Calculated properties

| compound | system | theory | remark | result |
|---|---|---|---|---|
| amorphous SiO2 with 4.1 OH per nm² | reaction O-H* + Ru(tmm)(CO)3 → O-Ru(CO)3(tmm·H)* (Ru(tmm)(CO)3 = tricarbonyl(trimethylenemethane)ruthenium) at a full inhibitor layer of (dimethylamino)dimethyl(octyl)silane (bound by SiMe2(nOct)(NMe2) + H* → SiC10H23* + C2H7N; 2.8 per nm²), less one molecule per cell,, 1.45 nm² cell | r²SCAN+rVV10 | one patch of a glass that a learned potential made; the reference layer relaxed to a lower form; the slab has a lower form | reacting H-C distance at the transition state 1.17 Å; reacting Ru-O distance at the transition state 3.11 Å; reacting O-H distance at the transition state 1.71 Å; reacting Ru-C distance at the transition state 2.59 Å |
| amorphous HfO2 with 6.7 OH/nm² | reaction O-H* + Y(MeCp)3 → O-Y(MeCp)2* + MeCpH (Y(MeCp)3 = tris(methylcyclopentadienyl)yttrium) at a full inhibitor layer of (dimethylamino)trimethylsilane (bound by SiMe3(NMe2) + H* → SiC3H9* + C2H7N; 2.5 per nm²), less one molecule per cell,, in-plane cell area 1.19 nm² | r²SCAN+rVV10 | one patch of a glass that a learned potential made | reacting H-C distance at the transition state 1.35 Å; reacting Y-O distance at the transition state 2.34 Å; reacting O-H distance at the transition state 1.33 Å; reacting Y-C distance at the transition state (shortest of 5) 2.69 Å; reacting Y-C distance at the transition state (longest of 5) 4.03 Å |
| wz-CoO(0001) with 5.7 bridging OH nm⁻², as a model of the native oxide on cobalt | reaction O-H* + Ru(EtCp)2 → O-Ru(EtCp)* + EtCpH (Ru(EtCp)2 = bis(ethylcyclopentadienyl)ruthenium) at a full inhibitor layer of (dimethylamino)trimethylsilane (bound by SiMe3(NMe2) + H* → SiC3H9* + C2H7N; 2.8 per nm²), less one molecule per cell,, in-plane cell area 1.40 nm² | r²SCAN+rVV10 | - | reacting H-C distance at the transition state 1.39 Å; reacting Ru-O distance at the transition state 2.30 Å; reacting O-H distance at the transition state 1.24 Å; reacting Ru-C distance at the transition state (shortest of 5) 2.36 Å; reacting Ru-C distance at the transition state (longest of 5) 3.56 Å |